{"formula": "orthorhombic Ce₂NSBr₂", "sg": "Pmc2₁, orthorhombic", "xc": "HSE", "calculated lowest direct bandgap [eV]": 1.97}
{"formula": "triclinic C₂₀H₁₉N", "sg": "P1̄, triclinic", "xc": "r2SCAN+rVV10", "VB1–VB2 splitting [eV]": 0.00}
{"formula": "tetragonal Ni₃IrPt₄", "sg": "I4/mmm, tetragonal", "xc": "r²SCAN", "magnetic moment [Bohr magnetons per atom]": 0.5}
{"formula": "NiTi4(PO4)6", "sg": "R-3", "xc": "r2SCAN+U", "n(O 2p) per atom summed over filled states": 5.0, "centroid of the occupied O 2p PDOS (E_VBM = 0) [eV]": -3.04}
{"formula": "Mg5Au2In2", "sg": "Cmce", "xc": "r²SCAN", "intraband plasma frequency [eV]": 5.40, "v_F,rms [×10⁵ m/s]": 8.12, "bulk resistivity × electron mean free path [×10⁻¹⁶ Ω m²]": 14.9, "min. plasma freq. [eV]": 5.06, "maximum plasma frequency [eV]": 5.74, "electrical resistivity times electron mean free path (ρ·λ) for transport along the best axis [×10⁻¹⁶ Ω m²]": 13.0}
{"formula": "cubic Ni₃MoTe₄", "sg": "P4̄3m, cubic", "xc": "r²SCAN", "Fermi-level DOS including spin-orbit effects [per eV per atom]": 0.68}
{"formula": "tetragonal Ti₅MoCo₄", "sg": "P4/mmm, tetragonal", "xc": "r²SCAN", "distance between the nearest titanium and cobalt atoms [angstrom]": 2.58, "distance between the nearest titanium and molybdenum atoms [angstrom]": 2.67}
{"formula": "Au6Zn12Ga", "sg": "R-3", "xc": "r²SCAN", "calculated band gap including spin-orbit coupling [eV]": 0.00}
{"formula": "triclinic C₁₆H₂₀Cu₂MgN₂O₂₂", "sg": "P1̄, triclinic", "xc": "r2SCAN+rVV10", "shear elastic modulus [GPa]": 11.9, "E [GPa]": 31.1, "lateral contraction ratio ν": 0.31, "crystallographic density D_x [g cm⁻³]": 2.18, "B [GPa]": 23.9, "Ranganathan–Ostoja-Starzewski anisotropy index": 3.2}
{"formula": "tetragonal Ca₂PdPt₄Sb₃", "sg": "P4̄m2, tetragonal", "xc": "r²SCAN", "n(Pd 4d) per atom summed over filled states": 9.4, "band center ε_4d − E_F of occupied Pd states [eV]": -2.46, "n(Pt 5d) per atom summed over filled states": 9.2, "band center ε_5d − E_F of occupied Pt states [eV]": -3.55, "n(Sb 5s) per atom summed over filled states": 1.6, "band center ε_5s − E_F of occupied Sb states [eV]": -10.34}
{"formula": "triclinic C₁₇H₁₁BCl₂F₂N₂O₂", "sg": "P1̄, triclinic", "xc": "r2SCAN+rVV10", "electric field gradient V_zz at B [×10²¹ V/m²]": -0.132, "asymmetry parameter of the electric field gradient at B": 0.11, "unsigned quadrupole coupling constant (QCC) of B [MHz]": 0.129, "highest nuclear quadrupole resonance frequency of boron [MHz]": 0.065}
{"formula": "monoclinic HfPd₂Au₄", "sg": "C2/m, monoclinic", "xc": "r²SCAN", "unscreened intraband plasma energy [eV]": 4.42, "lowest unscreened intraband plasma energy over electric-field directions [eV]": 3.75, "α_s (opaque sample) [%]": 43, "fraction of daylight transmitted by a 10-nm-thick film [%]": 22, "bandwidth of hyperbolic dispersion [eV]": 0.00, "average interband contribution to Im(ε) in the 800–2500 nm range": 32}
{"formula": "RbLuHgS3", "sg": "Cmcm", "xc": "r2SCAN+rVV10", "electron density-of-states effective mass [m0]": 0.38, "effective DOS N_c (T = 300 K) [cm⁻³]": 5.9e+18, "energy separation to the next conduction band [eV]": 0.88, "effective mass of a hole (m*_h) [m0]": 0.95, "density-of-states mass m_d* for holes [m0]": 1.5, "effective density of states in the valence band at 300 K [cm⁻³]": 4.8e+19}
{"formula": "MgSn2Br6", "sg": "C2/m", "xc": "HSE", "calculated E_gap [eV]": 3.3}
{"formula": "monoclinic Ni₃IrZn", "sg": "P2₁/c, monoclinic", "xc": "r²SCAN", "avg. Bader vol. (Ni) [Å^3]": 10.7, "avg. Bader vol. (Ir) [Å^3]": 16.4, "avg. Bader vol. (Zn) [Å^3]": 10.5}
{"formula": "cubic V₃Al", "sg": "Pm3̄n, cubic", "xc": "r²SCAN", "real part of the dielectric function at 633 nm": 4.2, "ε_2 at 633 nm": 27}